Calculated properties

Task: estimate the r2SCAN+SOC result for the (10-10) facet of La$_{2}$Pd$_{6}$Zn (space group P-3m1) (9.9 Å film) (remark: doubtful).
Answer: work function Φ 3.22 eV

Task: estimate the PBEsol result for a neutral interstitial O atom (O$_\text{i}$) in TlCdAsBr$_{6}$ (space group P312) (27-atom cell).
Answer: calculated largest gap near E$_{F}$ 1.587 eV and calculated gap between the highest occupied and lowest unoccupied levels 1.587 eV

Task: estimate the HSE06 result for a Pt-on-Pd substitution (PtPd) (site 1 of 7) in Mo$_{3}$Pd$_{13}$ (space group Amm2) (1 in 26).
Answer: electronic density of states near the Fermi level (within about 0.4 eV) 0.565 states/eV per atom

Task: estimate the PBEsol result for the (100) facet of Cd$_{2}$Zn$_{3}$S$_{4}$Se (space group I-4m2) (5.9 Å film).
Answer: VBM depth below vacuum 5.62 eV

Task: estimate the r2SCAN result for a Sr-on-La substitution (SrLa) (site 2 of 2) in La$_{2}$YScO$_{6}$ (space group Pm) (1 in 8) (remark: doubtful: the cell isn't fully relaxed).
Answer: total spin moment per cell 1 μ_B and largest single-site spin moment (m$_{max}$) 0.146 μ_B

Task: estimate the HSE06 result for a neutral Zr vacancy (Vac$_\text{Zr}$) (site 2 of 2) in Zr$_{3}$V$_{2}$C$_{5}$ (space group C2/m) (30-atom cell, from the pure elements) (remark: doubtful: it includes the strain energy of another functional's geometry).
Answer: defect formation energy 6.96 eV

Q: What does OFR2 give for the (001) facet of NbAu$_{4}$ (space group I4/mmm) (10.2 Å film)?
A: The electronic density of states near the Fermi level (within about 0.2 eV) is 0.461 states/eV per atom.

Task: estimate the rVV10 result for a Cd-on-Bi substitution (CdBi) (site 2 of 2) in GeBi$_{4}$Te$_{7}$ (space group P-3m1) (1 in 12).
Answer: calculated largest gap near E$_{F}$ 0.554 eV and calculated gap between the highest occupied and lowest unoccupied levels 0.000 eV
When undoped GeBi4Te7 (P-3m1) is measured, the band gap is 0.21 eV (electrical resistivity).